compound	case	method	highest occupied level of the slab relative to the vacuum level before the reaction [eV]	E_LUMO − E_vac of the slab before reaction [eV]	outward dipole change Δμ per cell (TS − initial surface) [e Å]
OH-terminated α-cristobalite SiO2(101) with 4.9 OH nm⁻² as single silanols	reaction O-W(NtBu)2(NMe2)* + NH3 → O-W(NtBu)(NH2)(NHtBu)(NMe2)* (addition across a double bond; following O-H* + W(NtBu)2(NMe2)2 → O-W(NtBu)2(NMe2)* + HNMe2; the grafted W is bonded to one O of the surface), 1.63 nm² cell	r2SCAN+rVV10	-5.58	-1.39	0.32